Calculated properties

When Ag5Sn3 [Cmcm] is calculated with DFT-r2SCAN, the DOS at EF is 0.37 per eV per atom.
We ran DFT-r2SCAN on CeNiZn₂ [Cmcm] and found that its zinc 3d occupation number per atom is 9.9 and its centre of gravity of the occupied Zn 3d states with respect to the Fermi energy is -7.33 eV.